At the transition-state theory on r2SCAN+rVV10 level, (dimethylamino)dimethyl(octyl)silane adsorbed on amorphous HfO2 with 6.7 OH/nm² (at a gas pressure of 10 Pa, in a 2.39 nm² simulation cell) (remark: not checked against measurements; includes a rearrangement of the surface; one patch of a glass that a learned potential made) shows a log10(θ) at adsorption-desorption equilibrium for the intact molecule, 250 °C, reactions ignored of -0.2. At the r2SCAN+rVV10 level, the reaction Hf(OiPr)4 → C12H27HfO4* + H* (by C-H scission; Hf(OiPr)4 = tetraisopropoxohafnium) at a full inhibitor layer of butanethiol (bound by BuSH → C4H9S* + ½ H2; 6.1 per nm²), less one molecule per cell, on clean W(110) surface (simulation cell cross-section 1.48 nm²) (remark: not checked against measurements; the reference layer relaxed to a lower form) shows a transition-state energy referenced to the reactants at infinite separation of 0.64 eV, an activation barrier from the adsorbed state of 1.39 eV, a shift of the transition-state energy by the inhibitor, inhibited less uninhibited surface, each at its best site of 3.99 eV and a reaction energy with the products still adsorbed, referenced to the separated reactants of 0.11 eV. At the r2SCAN+rVV10 level, the reaction [C8H20NSi]* + Ru(EtCp)2 → EtCp* + [C8H20NSi]Ru(EtCp)* (Ru(EtCp)2 = bis(ethylcyclopentadienyl)ruthenium) at a full inhibitor layer of butyl(dimethylamino)dimethylsilane (bound by SiMe2(nBu)(NMe2) → SiC8H20N* + ½ H2; 1.3 per nm²) on bare Cu(111) (1.48 nm² cell) (remark: not checked against measurements) shows a reaction energy with the products still adsorbed, referenced to the separated reactants of 1.63 eV. According to transition-state theory on r2SCAN+rVV10, bis(ethylcyclopentadienyl)ruthenium adsorbed on a full inhibitor layer of p-toluidine (bound by toluidine → C7H8N* + ½ H2; 1.9 per nm²), less one molecule per cell, on clean Ru(0001) surface (at a gas pressure of 10 Pa, in a 1.57 nm² simulation cell) (remark: not checked against measurements; with estimated vibrations) has a log10(θ) at adsorption-desorption equilibrium for the intact molecule, 250 °C, reactions ignored of 0.0. According to transition-state theory on optB88-vdW//r2SCAN+rVV10, the reaction C4H3S* + H2 → thiophene + H* at a full inhibitor layer of thiophene (bound by thiophene → C4H3S* + ½ H2; 3.9 per nm²) on clean TiN(100) (at a gas pressure of 10 Pa, in a 1.78 nm² simulation cell) (remark: r2SCAN+rVV10 missed its lab check on layers' densities and losses; other bonds change too) has a −k_B d ln k_des/d(1/T) of the gaseous product at 250 °C of 0.88 eV and a log10(k_des/s⁻¹) of the gaseous product at 250 °C of 8.5. According to transition-state theory on r2SCAN+rVV10, the reaction Ru(acac)(CO)2* + H2 → RuH(CO)2* + Hacac on amorphous SiO2 with 4.1 OH per nm², carrying the product of O-H* + Ru(acac)2(CO)2 → O-Ru(acac)(CO)2* + Hacac (1.45 nm² cell, gas at 10 Pa) (remark: not checked against measurements; one patch of a glass that a learned potential made; the precursor's own reaction is doubtful; the slab has a lower form) has a log10(r_net / s⁻¹) per site at 150 °C, competing reactions neglected of -0.4, a log10(r_net / s⁻¹) per site at 250 °C, competing reactions neglected of 0.6, a log10(r_net / s⁻¹) per site at 350 °C, competing reactions neglected of 1.0 and a log10(r_net / s⁻¹) per site at 450 °C, competing reactions neglected of 1.1. According to transition-state theory on rev-vdW-DF2//r2SCAN+rVV10, the reaction F* + HfCl4 → Cl* + HfFCl3 on amorphous Al2O3 slab terminated by 7.2 F per nm² (at a gas pressure of 10 Pa, in a 1.11 nm² simulation cell) (remark: this method missed its lab check on sticking probabilities; a higher saddle may lie on the way; a lower path may exist; includes a rearrangement of the surface; one patch of a glass that a learned potential made; other bonds change too; the product can fall back, so it assumes a further step that takes 1 s; the saddle may be that of another motion; the slab has a lower form) has a log10(r_net / s⁻¹) per site at 150 °C, competing reactions neglected of 3.9, a log10(r_net / s⁻¹) per site at 250 °C, competing reactions neglected of 3.4, a log10(r_net / s⁻¹) per site at 350 °C, competing reactions neglected of 2.8 and a log10(r_net / s⁻¹) per site at 450 °C, competing reactions neglected of 2.4. At the rev-vdW-DF2//r2SCAN+rVV10 level, the reaction [C4H9O3P]H* + Ru(EtCp)2 → [C4H9O3P]Ru(EtCp)* + EtCpH (Ru(EtCp)2 = bis(ethylcyclopentadienyl)ruthenium) at a full inhibitor layer of butylphosphonic acid (bound by BuPO3H2 → PC4H10O3* + H*; 2.8 per nm²) on wurtzite CoO(0001) with 5.7 bridging OH per nm² (a model of cobalt's native oxide) (1.40 nm² cell) (remark: not checked against measurements; an unconfirmed saddle; this method nearly closes the oxide's gap) shows a transition-state energy referenced to the reactants at infinite separation of 1.03 eV and an activation barrier from the adsorbed state of 1.90 eV.